monoclinic HfO2 in P21/c, Al on Hf's site next to a vacancy of O, charge 0, spin 1/2, on the O site with 3 Hf at a mean 2.08 Å, about C1 symmetry, nucleus: Hf with 7 O at 2.05 to 2.25 Å, 3.38 Å from the atom with the most spin by DD-PBE0 on HSE06 geometries => net spin on the atom (in its Voronoi cell) 0.007 electrons
gaseous WCl4(NH2)⁺, cation of: amidotetrachlorotungsten by ωB97M-V//ωB97X-D3(BJ) => ground-state spin multiplicity 1
gaseous SnMe3(NC4H8), NC4H8: pyrrolidino by PBE0-D3(BJ) => shortest Sn-C distance (centre to ligand) 2.140 Å, longest Sn-C distance (centre to ligand) 2.152 Å, Sn-N distance (centre to ligand) 2.043 Å, intrinsic atomic orbital charge on the central Sn 1.28 e, Bader charge on the central Sn 1.74 e
Cl-covered Si0.75Ge0.25(001)-2×1, strained to the lattice of Si (−1.0%), reaction SiCl2(g) + Cl* → SiCl3* (insertion in a surface bond) at a surface Si atom, 2.36 nm² cell by transition-state theory on r2SCAN+rVV10 (remark: not checked against measurements; one random arrangement of the alloy) => log10 of the rate of crossing the barrier in s⁻¹ (from the gas at 1 Torr, per free site, 400 °C) 0.4, log10 of the rate of crossing the barrier in s⁻¹ (from the gas at 1 Torr, per free site, 600 °C) 0.7, log10 of the rate of crossing the barrier in s⁻¹ (from the gas at 1 Torr, per free site, 800 °C) 0.9, log10 of the rate of crossing the barrier in s⁻¹ (from the gas at 1 Torr, per free site, 1000 °C) 1.0, log10 of the rate constant of crossing the barrier in s⁻¹ (from the adsorbed state, 400 °C) 9.4, log10 of the rate constant of crossing the barrier in s⁻¹ (from the adsorbed state, 600 °C) 9.9